DFT results

compound  symmetry  system  functional  remark  work function φ [eV]
TaAu2Cu  -  (110) film, about 8 Å thick, with Ag for the outermost Au  HISS+SOC  -  4.10
hexagonal AlCuTi  No. 187  (11-20)-oriented surface, slab thickness = 8.4 Å  DFT-HSE06  -  4.50
monoclinic MnCuSrTe₃  No. 11  (010)-oriented surface, slab thickness = 8.3 Å  DFT-r2SCAN  -  4.56
monoclinic Hf₂Se₃  No. 11  (010)-oriented surface, slab thickness = 3.7 Å  DFT-PBEsol  -  4.37
TaFeRhZn  F-43m  (110) surface, 4.2 Å film  DFT-PBEsol  -  4.60
orthorhombic PtTa  No. 51  (001)-oriented surface, slab thickness = 14.9 Å  rev-vdW-DF2  -  4.44
orthorhombic TaTi₃  No. 44  (100)-oriented surface, slab thickness = 8.4 Å  r²SCAN+D3(BJ)-ATM+SOC  -  3.44
orthorhombic Pt₄Ti  No. 74  (100)-oriented surface, slab thickness = 7.9 Å  HISS  -  4.88
tetragonal AlZr₄  No. 87  (001)-oriented surface, slab thickness = 4.2 Å  r²SCAN+rVV10  -  3.38
tetragonal Ag₅Au  No. 123  (110)-oriented surface, slab thickness = 4.1 Å  DFT-HSE06  -  4.46
CuZn2Al  -  (100) film, about 9 Å thick (on the ordered crystal's own axes)  DFT-HSE06  doubtful  4.47
Bi2Te3-type In₂Te₃  -  freestanding sheet, layer count 2  r²SCAN+D3(BJ)  -  5.50
orthorhombic Ga₅Co₂Sr  No. 71  (100)-oriented surface, slab thickness = 5.9 Å  HSE12  -  3.78
orthorhombic AgSrBa₂  No. 62  (010)-oriented surface, slab thickness = 16.6 Å  DFT-HSE06  -  2.28
tetragonal TaTi₂Ge  No. 123  (110)-oriented surface, slab thickness = 4.7 Å  MGGAC  -  4.67
orthorhombic Ni₅PdFe₄  No. 47  (110)-oriented surface, slab thickness = 6.1 Å  HSE03  -  4.61
hexagonal SnTi₄C₂P  No. 187  (11-20)-oriented surface, slab thickness = 7.9 Å  DFT-r2SCAN  -  3.97
monoclinic In₂Mg  No. 8  (010)-oriented surface, slab thickness = 5.0 Å  DFT-r2SCAN  -  3.93
TiTa2NbC4  P4/mmm  (110) surface, 6.6 Å film  DFT-PBEsol  -  3.54
hexagonal Hf₂AsP  No. 194  (11-20)-oriented surface, slab thickness = 7.4 Å  DFT (LDA)  -  4.34
Hf3IrAl3Si2  P-62m  (10-10) surface, 5.7 Å film  MGGAC  -  3.68
tetragonal AlGaAu₂Ba  No. 119  (100)-oriented surface, slab thickness = 4.5 Å  DFT-PBEsol  -  3.51
LaAu2ZnGa2  P-3m1  (11-20) surface, 8.8 Å film  HSEsol  -  4.03
orthorhombic Zn₃Cu₂  No. 43  (100)-oriented surface, slab thickness = 8.7 Å  HSEsol  -  4.63
tetragonal Co₄Fe₂CGe₂  No. 139  (101)-oriented surface, slab thickness = 8.3 Å  DFT-PBEsol  -  4.93
orthorhombic TaSi₂C₃  No. 36  (110)-oriented surface, slab thickness = 14.8 Å  DFT-HSE06  -  3.36
tetragonal Pd₂Y₃  No. 127  (100)-oriented surface, slab thickness = 11.5 Å  MS-PBEl  -  3.19
La2Ag2O5  C2/m  (100) surface, 18.4 Å film  AM05  -  4.85
tetragonal CeKSe₄  No. 125  (100)-oriented surface, slab thickness = 12.5 Å  EV93  -  3.46
Al₃Fe₂Mn  -  thin film exposing the (101) face, film thickness ~8 Å, {310}-oriented with respect to the parent cubic axes, In in place of the outermost Al  DFT-HSE06  doubtful  4.12
orthorhombic Sc₂SiSe  No. 63  (010)-oriented surface, slab thickness = 10.4 Å  DFT-r2SCAN  -  3.51
TiCoGe  -  (10-10) film, about 10 Å thick (on the ordered crystal's own axes), with Ni for the outermost Co  vdW-DF-C09  -  4.73